Simulation summary

Calculations on monoclinic W-Al compound WAl4 [Cm, no. 8] with r2SCAN yield an average partial charge on aluminum by Bader partitioning of 1.20 e.
Calculations on monoclinic Sc-Pt compound Sc5Pt [C2/m, no. 12] with r2SCAN yield an average partial charge on scandium by Bader partitioning of 0.58 e.
Calculations on orthorhombic Mn-Ni-Al compound MnNiAl12 [Amm2, no. 38] with r2SCAN yield an average partial charge on manganese by Bader partitioning of -4.01 e.
Calculations on monoclinic Ce-Pd-In compound Ce2Pd4In5 [P21/m, no. 11] with r2SCAN yield an average partial charge on cerium by Bader partitioning of 1.44 e, an average partial charge on palladium by Bader partitioning of -0.89 e and an average partial charge on indium by Bader partitioning of 0.13 e.
With r2SCAN+rVV10, we obtain for monoclinic potassium scandium neptunium selenide K3Sc2NpSe6 [C2/m, no. 12] an average partial charge on potassium by Bader partitioning of 0.79 e, an average partial charge on scandium by Bader partitioning of 1.82 e, an average partial charge on neptunium by Bader partitioning of 1.80 e and an average partial charge on selenium by Bader partitioning of -1.30 e.
With r2SCAN, we obtain for tetragonal CeSnOS2 [P4/nmm, no. 129] an average partial charge on cerium by Bader partitioning of 2.17 e, an average partial charge on tin by Bader partitioning of 1.24 e, an average partial charge on oxygen by Bader partitioning of -1.26 e and an average partial charge on sulfur by Bader partitioning of -1.07 e.
Calculations on FeNi2Pd8 [C2/m] with r2SCAN yield an average partial charge on iron by Bader partitioning of 0.86 e, an average partial charge on nickel by Bader partitioning of 0.35 e and an average partial charge on palladium by Bader partitioning of -0.20 e.
Calculations on triclinic strontium rhodium fluoride SrRhF6 [P-1, no. 2] with r2SCAN yield an average partial charge on strontium by Bader partitioning of 1.78 e, an average partial charge on rhodium by Bader partitioning of 2.02 e and an average partial charge on fluorine by Bader partitioning of -0.63 e.
Calculations on orthorhombic C6H3Br3N2 [Pca21, no. 29] with r2SCAN+rVV10 yield an average partial charge on hydrogen by Bader partitioning of 0.12 e.
With r2SCAN+rVV10, we obtain for rhombohedral rubidium potassium europium chloride Rb2KEuCl6 [R-3m, no. 166] an average partial charge on rubidium by Bader partitioning of 0.90 e, an average partial charge on potassium by Bader partitioning of 0.85 e, an average partial charge on europium by Bader partitioning of 2.00 e and an average partial charge on chlorine by Bader partitioning of -0.78 e.
Calculations on monoclinic potassium mercury nickel bromide K2Hg2NiBr8 [C2/m, no. 12] with r2SCAN+U+rVV10 yield an average partial charge on potassium by Bader partitioning of 0.86 e, an average partial charge on mercury by Bader partitioning of 0.72 e, an average partial charge on nickel by Bader partitioning of 1.01 e and an average partial charge on bromine by Bader partitioning of -0.52 e.
Calculations on trigonal rubidium plutonium gold antimonide RbPuAu2Sb2 [P-3m1, no. 164] with r2SCAN+rVV10 yield an average partial charge on rubidium by Bader partitioning of 0.76 e, an average partial charge on plutonium by Bader partitioning of 1.57 e, an average partial charge on gold by Bader partitioning of -0.85 e and an average partial charge on antimony by Bader partitioning of -0.32 e.
Calculations on rhombohedral manganese palladium fluoride MnPdF6 [R-3, no. 148] with r2SCAN+U yield an average partial charge on manganese by Bader partitioning of 2.26 e, an average partial charge on palladium by Bader partitioning of 1.45 e and an average partial charge on fluorine by Bader partitioning of -0.62 e.
With r2SCAN, we obtain for orthorhombic Co-Ni-Pt compound CoNi5Pt6 [Cmmm, no. 65] an average partial charge on cobalt by Bader partitioning of 0.67 e, an average partial charge on nickel by Bader partitioning of 0.42 e and an average partial charge on platinum by Bader partitioning of -0.46 e.
With r2SCAN, we obtain for tetragonal Y-Sc-Ag compound Y2ScAg [P4mm, no. 99] an average partial charge on yttrium by Bader partitioning of 0.57 e, an average partial charge on scandium by Bader partitioning of 0.73 e and an average partial charge on silver by Bader partitioning of -1.76 e.
With r2SCAN+rVV10, we obtain for Na3Bi3PaTe8 [R-3m] an average partial charge on sodium by Bader partitioning of 0.85 e, an average partial charge on bismuth by Bader partitioning of 0.90 e, an average partial charge on protactinium by Bader partitioning of 1.92 e and an average partial charge on tellurium by Bader partitioning of -0.89 e.